[transition-state theory on rev-vdW-DF2//r2SCAN+rVV10] a-HfO2 slab with 6.7 surface OH per nm², reaction [C6H6N]* + InMe3 → Me* + [C6H6N]InMe2 (InMe3 = trimethylindium) at a full inhibitor layer of aniline (bound by aniline + OH* → C6H6N* + H2O; 4.2 per nm²), 1.19 nm² cell, gas at 10 Pa (remark: not checked against measurements; one patch of a glass that a learned potential made; with estimated vibrations): log10 of the forward rate constant from the adsorbed state (s⁻¹) at 250 °C = -7.4
[transition-state theory on optB88-vdW//r2SCAN+rVV10] bare copper(111), reaction [C4H9S]* + Ru(PhEt)(Et-chd) → [C4H9S]Ru(PhEt)* + Et-chd (Ru(PhEt)(Et-chd) = (1-ethyl-1,4-cyclohexadiene)(ethylbenzene)ruthenium) at a full inhibitor layer of butanethiol (bound by BuSH → C4H9S* + ½ H2; 6.1 per nm²), less one molecule per cell,, 1.48 nm² cell, gas at 10 Pa (remark: not checked against measurements; from a constrained structure, not a true saddle; its electronic state is in doubt; with estimated vibrations): Arrhenius E_a of the reaction from the adsorbed state at 250 °C = 3.83 eV, log10 of the forward rate constant from the adsorbed state (s⁻¹) at 250 °C = -21.0, log10 of the reactive uptake coefficient at 250 °C = -32.3
[transition-state theory on rev-vdW-DF2//r2SCAN+rVV10] bare tungsten(110), tris(methylcyclopentadienyl)yttrium adsorbed on a full inhibitor layer of (dimethylamino)trimethylsilane (bound by SiMe3(NMe2) → SiC5H14N* + ½ H2; 2.0 per nm²), 1.48 nm² cell, gas at 10 Pa (remark: not checked against measurements; with estimated vibrations): log10 θ_eq of the intact molecule at 250 °C, neglecting reactions = -7.6
[r2SCAN+rVV10] bare TiN(100) surface, reaction MoCl5 → MoCl4* + Cl* at a full inhibitor layer of octylphosphonic acid (bound by OctPO3H2 → PC8H18O3* + ½ H2; 5.0 per nm²), less one molecule per cell,, 1.78 nm² cell (remark: not checked against measurements; a product has no bond to the surface, and might desorb): reaction energy from the separated reactants to the adsorbed products = -2.10 eV